Computed values

DD-r²SCANH with spin-orbit coupling predicts that Cs3Ca2Br7 (I4/mmm) has a DD-r²SCANH direct–fundamental gap difference Eg,dir − Eg of 0.10 eV. DD-r²SCANH with spin-orbit coupling gives CsLaCdTe3 (Cmcm) a DD-r²SCANH direct–fundamental gap difference Eg,dir − Eg of 0.05 eV. DD-r²SCANH with spin-orbit coupling predicts that Ba3Zr2O7 (I4/mmm) has a DD-r²SCANH direct–fundamental gap difference Eg,dir − Eg of 0.14 eV. DD-r²SCANH with spin-orbit coupling predicts that Y3IrO6 (R-3) has a DD-r²SCANH direct–fundamental gap difference Eg,dir − Eg of 0.00 eV. DD-r²SCANH predicts that johachidolite (CaAlB3O7) has a DD-r²SCANH direct–fundamental gap difference Eg,dir − Eg of 0.00 eV. DD-r²SCANH with spin-orbit coupling predicts that InB3O6 (P63mc) has a DD-r²SCANH direct–fundamental gap difference Eg,dir − Eg of 0.12 eV. DD-r²SCANH with spin-orbit coupling gives Zn2SiO4 phase III a DD-r²SCANH direct–fundamental gap difference Eg,dir − Eg of 0.00 eV. DD-r²SCANH gives KLi2PS4 (I-42m) a DD-r²SCANH direct–fundamental gap difference Eg,dir − Eg of 0.00 eV.